Simulation summary

Within PET-OMat-S (machine-learned potential), NaSbSeS (space group P2/m) (remark: doubtful: the cell and its end members may not have kept one structure) is found to have an E_mix (ref. NaSbSe2 and NaSbS2, both R-3m) of 11.70 meV per atom.